Calculated properties

Crystal & Symmetry & Case & Functional & Remark & Result \\
\hline
U2PN2 (11-20) surface & P-3m1 & slab thickness = 3.7 Å & DFT-PBEsol & - & electron work function 3.0 eV \\
TiW2 (100) surface & I4/mmm & slab thickness = 11.0 Å & rev-vdW-DF2 & - & calculated band gap 0.0 eV \\
ordered TiSi1.25Ge0.75 & Cm & - & PET-OMat-S (machine-learned potential) & - & VRH shear modulus G 76.82 GPa; VRH-averaged elastic modulus E 189.2 GPa; excess enthalpy over a mechanical mixture of Cmcm TiSi2 and Cmcm TiGe2 21.28 meV per atom; ν_H 0.231; longitudinal wave velocity of the polycrystalline aggregate 6.609 km/s; transverse elastic wave velocity in the polycrystal 3.907 km/s \\
α-SnO & P4/nmm & Y_Sn center, site fraction 1/16 & vdW-DF3-opt1 & doubtful: it includes the strain energy of another functional's geometry & energy of substitution -3.2 eV \\
ordered Zr0.5Ti0.5NiGe & R3m & - & MACE-MPA-0 (machine-learned potential) & - & VRH shear modulus G 67.47 GPa; VRH-averaged elastic modulus E 174.8 GPa; single-crystal elastic constant C11 235.0 GPa; single-crystal elastic constant C12 92.20 GPa; single-crystal elastic constant C13 95.06 GPa; single-crystal elastic constant C33 247.5 GPa \\
ordered CdS0.375Se0.625 & P3m1 & As_Se center (site 2 of 5), site fraction 1/15 & DD-PBE0 & doubtful: the k-mesh, or the interpolation on it, may be too coarse & total spin magnetic moment of the cell 0.000 μ_B; largest atomic spin magnetic moment 0.000 μ_B \\
In2BiSe4 & Imma & Ge_In center (6-fold site), site fraction 1/8 & hybrid DFT (HSE06) & - & mean density of states in a window of roughly ±0.4 eV centred on E_F 0.175 states/eV per atom \\
Ni2CuAl (110) surface & Pmmm & slab thickness = 8.2 Å & DFT-PBEsol & - & electron work function 4.9 eV \\
TaSn3S2Se6 & P2/m & - & rVV10 & - & average volume per atom 26 Å³ per atom \\
MgSc2SnO6 & R3 & Zn_Mg center, site fraction 1/4 & DFT (LDA) & doubtful: it includes the strain energy of another functional's geometry & energy of substitution 3.1 eV \\
Rh4Co (10-11) surface & R-3m & slab thickness = 6.9 Å & DFT-PBEsol & - & calculated band gap 0.0 eV \\
Ca3PBr3 & Pm-3m & Cu_Ca center, 4.76% Cu substitution & DFT (r2SCAN) & - & total spin magnetic moment of the cell 1 μ_B \\